- Ac2 N6 Np1 Pu1 in P21/c: r2SCAN shifted to the HSE06 gap refractive index at 589 nm nearly normal to the ab plane 3.18, refractive index nb at 589 nm 3.32, n (λ = 589 nm, E at 4° to a) 3.53
- Ag2 Ca1 Pd1 in Cmcm: DFT-r2SCAN Ca 3d projected DOS at the Fermi level (states/eV per Ca atom) 0.32, Pd 4d projected DOS at the Fermi level (states/eV per Pd atom) 0.16, Ag 4d projected DOS at the Fermi level (states/eV per Ag atom) 0.036
- Ge1 La1 Pt1 Si1 in Cmcm: DFT-r2SCAN DOS at EF with SOC 0.32 per eV per atom
- I1 O6 Sr2 Tl1 in R3: DFT-r2SCAN electron effective mass for density of states calculations 2.3 m_0, conduction-band effective DOS at 300 K 8.7e+19 cm⁻³, energy difference between the first and second conduction bands 1.65 eV, hole mass 5.5 m_0, density-of-states mass md* for holes 13 m_0, Nv at 300 K 1.2e+21 cm⁻³
- ordered Ta2.5Nb2.5Rh in C2/m: DFT-r2SCAN width of the photon-energy range with hyperbolic dispersion 0.00 eV, average imaginary part of the interband relative permittivity (800–2500 nm) 76
- Mn4 Sc1 Zr1 in F-43m: DFT-r2SCAN size of the Zr NMR quadrupolar coupling CQ 11.4 MHz, frequency of the uppermost Zr NQR line 3.43 MHz, EFG tensor eigenvalue Vzz for Mn 0.90 ×10²¹ V/m², Mn quadrupolar asymmetry parameter ηQ 0.07, size of the Mn NMR quadrupolar coupling CQ 7.19 MHz, frequency of the uppermost Mn NQR line 2.16 MHz
- LaCrO4Br in C2/m: r2SCAN + SOC r2SCAN+SOC band gap 1.11 eV
- FeNi2AuN in P4/mmm: DFT-r2SCAN g(EF) 0.60 per eV per atom